First-principles data

## (100) crystal plane of beta-phase ZrF₄, as a surface, reaction Zr* + 4 F* + 2 CF3COOH(g) → Zr vacancy + ZrF2(CF3COO)2(g) + 2 HF(g) at a top Zr atom (originally bonded to 6 F), surface area of 1.54 nm² per cell
RPBE//r2SCAN+rVV10 results
remark: r2SCAN+rVV10 missed its lab check on which materials etch
overall reaction energy per atom removed: 1.56 eV

## bulk MnCl₂ crystal in R-3m, etch reaction MnCl2(s) + 2 NMe3(g) → MnCl2(NMe3)2(g)
RPBE//r2SCAN+rVV10 results
remark: only r2SCAN+rVV10 has a lab check's verdict
overall reaction energy per atom removed: -0.33 eV